According to PBE+D3(BJ), TaWSe4 (space group P-6m2) (+1% uniaxial strain along [11-20]) has a lattice constant c of 12.68 angstrom, a calculated density of 9.088 g/cm³, a mean NN distance of 2.562 angstrom, a minimum distance from Se to its nearest neighbors of 2.546 angstrom, a largest Se–ligand distance in the first coordination shell of 2.586 angstrom and a mean transverse strain ε$_{trans}$ of -0.183 %. When unstrained W0.50Ta0.50Se2 (alloy, CdCl2 type, R-3m) is measured, the density is 8.999 g/cm³ (powder, X-ray density).